Calculated properties

Formula, Symmetry, System, Theory, Remark, Result
Cl-terminated Ge(001)-(2×1) except at the reaction site, -, "reaction SiHCl3(g) → SiCl3* + H* (dissociative adsorption) at the two atoms of one dimer (bare Ge and bare Ge), surface cell area 2.56 nm²", r2SCAN+rVV10, -, TS distance between the Si and Ge atoms that become bonded 2.88 Å; TS distance between the H and Ge atoms that become bonded 1.69 Å; transition-state interatomic distance of the Si–H bond broken in the reaction 1.73 Å; lower bound on the imaginary frequency of the transition state 146 cm⁻¹
α-Al2O3, R-3c, "Ir on Al's site, charge +2, spin 1, about C1 symmetry, nucleus: O with 1 Ir at 1.87 Å and 3 Al at 1.92 to 2.12 Å, 1.87 Å from the atom with the most spin", r2SCAN on HSE06 geometries, in a test radical the isotropic part was over 25% off the all-electron value, isotropic ¹⁷O hyperfine constant A_iso -17.1 MHz; ¹⁷O anisotropic hfi parameter (A∥ − a)/2 10.5 MHz
reaction AlH(CH3)2* → AlH(CH3)* + CH3* on Al/Sc-terminated Al3Sc(111) precovered with 5.2 I per nm², -, 1.16 nm² surface supercell, harmonic transition-state theory on r2SCAN+rVV10//rev-vdW-DF2, "the same calculation in rev-vdW-DF2 missed its lab check on clean surfaces' barriers; only an estimate, as no saddle converged", "log10 of the reverse rate coefficient in s⁻¹ per surface site at 300 °C, for unit coverages of the reacting species 4.6; log10 of the reactive sticking probability at 300 °C, assuming no blocking by the layer -2.3"
SiO2, -, "recoiling Si atom, α-quartz structure, bonded to 4 O, 180-atom cell at 0 K, kicked along [-0.41 0.18 0.24 -1], 51° from pointing at a bonded neighbour, on a line that passes 1.2 Å from the O atom 1.1 Å ahead, one trajectory after a recoil of 32.6 eV", RPBE on r2SCAN geometries, not checked against measurements, trajectory maximum of E_pot − E_pot(perfect crystal) 22.14 eV
bare W(110) surface, -, "surface W atom (bonded to 10 W, and to Ga of the adsorbate; level with the adsorbate-free surface's top heavy atom) beside intact adsorbed GaMe3, coverage 0.88 × 10¹⁴ cm⁻²", r2SCAN ΔSCF on r2SCAN+rVV10 geometries, "its lab check passed, but had no case like this; at best metastable, as a reacted form is lower", "BE(W 4f7/2) relative to the Fermi edge with single-line experimental calibration 31.09 eV; ΔBE(W 4f7/2) vs. the substrate peak -0.31 eV; initial-state term of ΔEB(W 4f7/2) relative to the substrate line -0.17 eV; W 4f7/2 XPS shift due to final-state effects, measured from the substrate's own peak -0.14 eV"
monoclinic hafnium(IV) oxide, No. 14, "Ta-La pair (TaHf–LaHf), charge +1, spin 1/2, about C1 symmetry, nucleus: O with 1 O at 2.09 Å and 4 Hf at 2.21 to 2.49 Å, 2.09 Å from the atom with the most spin", HSE06, -, isotropic ¹⁷O hyperfine constant A_iso -75.0 MHz; ¹⁷O anisotropic hfi parameter (A∥ − a)/2 -76.4 MHz; ¹⁷O quadrupolar coupling constant CQ -7.25 MHz; EFG asymmetry parameter η 0.04; net spin within the atom's Voronoi cell 0.469 electrons; s-projected spin magnetization within the atom's PAW sphere 0.012 electrons
Os monomer on bare RuAl(110), -, -, rev-vdW-DF2, -, shortest adatom–Ru bond length at the saddle point of the hop with the lowest activation energy 2.28 Å; hTS of the easiest hop (zero at the clean surface's outermost atom) 1.69 Å; Bader charge in the transition state (TS) of the easiest hop -0.94 e; magnitude of the adatom's Hirshfeld spin moment at the transition state of the lowest-barrier hop 0.00 Bohr magnetons
bare hexagonal La2O3(0001), -, "ordered monolayer of the sulfonic acid C10H5F17O3S (R-SO3H → RSO3* + H*, R = 1H,1H,2H,2H-perfluorodecyl, H* on a surface anion), 3.74 × 10¹⁴ molecules/cm², 2 per cell", r2SCAN+rVV10 on rev-vdW-DF2 geometries, not checked against measurements; includes a rearrangement of the surface, "per-molecule reaction energy ΔEr (from the uncoated surface and gaseous reactant, ΔEr < 0 favorable) -3.72 eV"
O at an interstitial site in amorphous Ga-Zn oxide (Ga:Zn = 1:2 at. ratio), -, "at a site where it rests at charge 0 as a peroxide ion, with O bonded to Zn at 1.97 Å, Ga at 2.21 Å, Zn at 2.24 Å, and O bonded to Zn at 1.93 Å, Zn at 2.00 Å", DD-PBE0, "a learned potential made the glass; not checked against measurements, and a related check on crystals missed; one site in one model; includes a lasting rearrangement of the glass", transition level ε(0/2−) measured down from the CBM 2.02 eV; transition level ε(0/2−) measured from the VBM 1.95 eV
Rh(CH2CHCHCH2)Cp adsorbed on Rh(111) precovered with 1.9 (Cp) per nm², -, 1.57 nm² surface supercell, r2SCAN+rVV10//rev-vdW-DF2, the same calculation in rev-vdW-DF2 missed its lab check on clean surfaces; the slab's lower magnetic state isn't used, formation energy (against Rh(CH2CHCHCH2)Cp(g)) -2.05 eV; adsorption energy difference from the bare surface (positive if weaker) 1.24 eV
amorphous gallium zinc oxide with an atomic Ga:Zn ratio of 1:5, -, "O atom (bonded to 1 Ga and 3 Zn; 3.56 Å from the defect) at interstitial H (charge +1; as a hydroxyl; nearest metals Zn at 2.4 Å, Zn at 2.6 Å, Zn at 3.1 Å, Ga at 3.1 Å and Zn at 3.1 Å)", LAK on r2SCAN geometries, such values missed their lab check; a learned potential made the glass, NQCC C_Q for ¹⁷O 2.66 MHz
"Si dangling bond (backed by two N and one O) with the Si replaced by B, near the Si2N2O/Si(001) interface", -, 3.4 angstroms inside the Si2N2O (amorphous) from interface 2, r²SCAN, one site in one model; not checked against measurements, passivation reaction energy (negative if exothermic) exchanging atoms with α-rhombohedral B and Si (Fermi level at mid-gap of Si) -0.39 eV